Si-I, gold on a lattice site complexed with an interstitial chromium atom (Au<sub>Si</sub>–Cr<sub>i</sub>), charge +1, spin 1, about C3v symmetry, nucleus: Cr with 9 Si at 2.49 to 2.77 Å and 1 Au at 2.59 Å, part of the defect and with the most spin / PBEsol on HSE06 geometries (remark: not checked against measurements; may be spin-contaminated) / ⁵³Cr quadrupolar coupling constant C<sub>Q</sub>: 3.44 MHz